{"formula": "BeAl3As3S", "sg": "Pmn21", "case": "(120) surface", "xc": "DFT (r2SCAN)", "specific surface energy [J m⁻²]": 0.58}